DFT results

fluorinated m-ZrO₂(1̄11) slab with 18.0 F atoms per nm² of surface, surface Zr atom (bonded to 3 O and 4 F; 2.3 Å below the surface's top heavy atom; one of 3 alike); r²SCAN ΔSCF on r²SCAN+rVV10 geometries (remark: its lab check passed, but had no case like this; the surface is metastable, as it has a lower form; its calibration, in a metal, may not carry over; less sure for a transition metal in a compound); Zr 3d5/2 binding energy (referenced to the vacuum level, calibrated to one measured line) 189.86 eV